DFT results

According to WC, roquesite (CuInS2) has a calculated lowest direct bandgap of 0.156 eV. Experiment gives CuInS2 (I-42d) a band gap of 1.5 eV (tetragonal, direct). According to HSE06@PBE, NaLaZn2Cd2P4 (No. 6) (uniaxial strain ε = +1% along [010]) has a calculated lowest direct bandgap of 1.259 eV. At the LDA level, ZnCr2O4 (No. 141) ((001) plane strained biaxially by +2.25%, remaining dimensions unchanged) shows a calculated lowest direct bandgap of 0.997 eV. According to HSE06@PBE, CdZnAl4O8 (No. 8) has a calculated lowest direct bandgap of 3.716 eV.